Formula  System  Method  Remark  IR intensity increase ΔI per cell, as one line of the same peak height [km/mol]
clean Si(111)-2×2 with adatoms  gain peak (mostly the Si-H stretch of SiH bonded to four Si) in the infrared difference spectrum (after less before, reacting groups only, field normal to the surface, 20 cm-1 line width) of the step PH3(g) → PH2* + H* (at an adatom and the nearest rest atom (bare Si and bare Si)), 1.5 nm² cell  r²SCAN+rVV10  not checked against measurements; this method's intensities are noisy on Si and Ge, and weak ones by twofold or more; the product may have lower forms  50
bare α-quartz SiO2(0001), closed by siloxane bridges  gain peak (mostly the rock of CH3 bonded to C) in the infrared difference spectrum (after less before, reacting groups only, field normal to the surface, 20 cm-1 line width) of the step Hf(NEtMe)4 → Hf(NEtMe)3* + NEtMe*, 1.4 nm² cell  r²SCAN+rVV10  not checked against measurements; the product may have lower forms  2.6